First-principles data

Crystal  Symmetry  Case  Functional  Remark  Defect formation energy [eV]
monoclinic Co11Pd3Ni2  Pm  neutral cobalt monovacancy (V_Co) (site 11 of 11), 32-atom cell, chemical potentials of the pure elements  DFT-r2SCAN  -  1.44
cubic ZrTaV4  F-43m  neutral antisite vanadium on the tantalum sublattice, 24-atom cell, chemical potentials of the pure elements  optB88-vdW  doubtful: it includes the strain energy of another functional's geometry  0.72
orthorhombic Ti12InSn3  Pmmm  neutral titanium monovacancy (V_Ti) (site 1 of 5), 32-atom cell, chemical potentials of the pure elements  SevenNet-l3i5 (machine-learned potential)  -  1.35
triclinic Ca3Au8Sn3  P-1  neutral antisite gold on the tin sublattice (Au_Sn) (8-fold site), 28-atom cell, chemical potentials of the pure elements  DFT (LDA)  doubtful: it includes the strain energy of another functional's geometry  0.52
orthorhombic Mg2OS  Pmmn  neutral interstitial sulfur (S_i), 32-atom cell, chemical potentials of the pure elements  DFT-HSE06  doubtful: it includes the strain energy of another functional's geometry  2.59
Mg6TiO8  Fm-3m  neutral O vacancy (6-fold site), 30-atom cell, from the pure elements  DFT-HSE06  doubtful: it includes the strain energy of another functional's geometry  7.06
rhombohedral In2GaN3  R3  neutral gallium monovacancy (V_Ga) (site 2 of 2), 24-atom cell, chemical potentials of the pure elements  DFT-r2SCAN  -  7.20
triclinic SnGe6  P-1  neutral antisite germanium on the tin sublattice (Ge_Sn), 28-atom cell, Ge-rich growth conditions  PET-OMAD-S (machine-learned potential)  -  0.06
monoclinic YSc5InN7  Cm  neutral nitrogen monovacancy (V_N) (site 2 of 7), 28-atom cell, chemical potentials of the pure elements  DFT (LDA)  doubtful: it includes the strain energy of another functional's geometry  3.05
trigonal In5GaTe4Se2  P3m1  neutral tellurium monovacancy (V_Te) (site 4 of 4), 36-atom cell, chemical potentials of the pure elements  DFT-HSE06  doubtful: it includes the strain energy of another functional's geometry  1.10
triclinic ordered InP0.75Sb0.25  P1  neutral phosphorus monovacancy (V_P) (site 1 of 3), 32-atom cell, chemical potentials of the pure elements  PET-OMat-S (machine-learned potential)  -  2.12
KLuO2  P63/mmc  neutral Lu vacancy, 32-atom cell, from the pure elements  DFT-HSE06  doubtful: it includes the strain energy of another functional's geometry  13.72
orthorhombic Ti2TaAl3  Cmmm  neutral titanium monovacancy (V_Ti), 36-atom cell, chemical potentials of the pure elements  optPBE-vdW  doubtful: it includes the strain energy of another functional's geometry  2.05
orthorhombic Mg2Zn5Te7  Imm2  neutral antisite magnesium on the tellurium sublattice (Mg_Te) (site 4 of 4), 28-atom cell, chemical potentials of the pure elements  r2SCAN+rVV10  doubtful: it includes the strain energy of another functional's geometry  3.60
tetragonal LaYMn4Si4  P4/mmm  neutral antisite silicon on the manganese sublattice (Si_Mn), 30-atom cell, chemical potentials of the pure elements  SCAN+rVV10  doubtful: it includes the strain energy of another functional's geometry  0.62
tetragonal CaRuFeSi2  I-4m2  neutral silicon monovacancy (V_Si), 25-atom cell, chemical potentials of the pure elements  DFT-PBEsol  -  3.42